First-principles data

Formula & Symmetry & Method & ΔEf [eV per atom] & observed \\
\hline
orthorhombic RuS2 & Pnnm, No. 58 & r2SCAN+rVV10 & -0.70 & RuS2 (Pa-3): formation enthalpy = -47 kcal/mol (298 K) \\
Cu5O4F & P1 & HSE & -0.81 & - \\
tetragonal LaMnRhO4 & P4/nmm, No. 129 & r2SCAN+U & -2.16 & - \\
monoclinic LaYMgO4 & P21/c, No. 14 & r2SCAN+rVV10 & -3.54 & - \\